Simulation summary

1. Al4Cr3(103) slab (space group I4/mmm, No. 139), Al termination above Al: r²SCAN electron work function 4.35 eV
2. CaP2Pd2(001) slab (space group I4/mmm, No. 139), P termination above Ca: r²SCAN electron work function 4.37 eV
3. Co2Pt(001) slab (space group C2/m, No. 12), a half-occupied layer of Co termination above Pt: r²SCAN electron work function 4.68 eV
4. B4Ir5Sr2(001) slab (space group Fmmm, No. 69), Sr termination above 2 B: r²SCAN electron work function 1.40 eV
5. Al18Mg3Mo2(111) slab (space group Fd-3m, No. 227), 6 Al termination above 3 Al: r²SCAN electron work function 4.07 eV
6. BiFeO4 (space group I41md), (101) surface, ending in O over BiO2, O and Fe: r²SCAN electron work function 6.07 eV
7. Y3Au2Al (space group P4/mmm), (103) surface, ending in Y3Au2Al over Y3Au2Al: r²SCAN electron work function 3.48 eV
8. C3Cu2S3(100) slab (space group P-1, No. 2), a half-occupied layer of Cu termination above S: r²SCAN electron work function 5.36 eV
9. La2Ni3(010) slab (space group Cmce, No. 64), La termination above Ni: r²SCAN electron work function 2.58 eV
10. Cr4HfTa(111) slab (space group F-43m, No. 216), Ta termination above Cr: r²SCAN electron work function 4.09 eV
11. Ta3SiN (space group Cmcm), (100) surface, ending in Ta3SiN over Ta3SiN: r²SCAN electron work function 3.99 eV
12. L12 Rh3Zr(110) slab, a half-occupied layer of Rh termination above ZrRh: r²SCAN electron work function 4.19 eV
13. Ga2Pu(10-10) slab (space group P6/mmm, No. 191), a half-occupied layer of Pu termination above Ga: r²SCAN electron work function 2.90 eV
14. V5SiB2 (space group I4/mcm), (110) surface, ending in half a plane of V over B: r²SCAN electron work function 4.14 eV
15. GaY(010) slab (space group Cmcm, No. 63), Y termination above Ga: r²SCAN electron work function 2.91 eV
16. Co2ErSi2(001) slab (space group I4/mmm, No. 139), Er termination above Si: r²SCAN electron work function 2.96 eV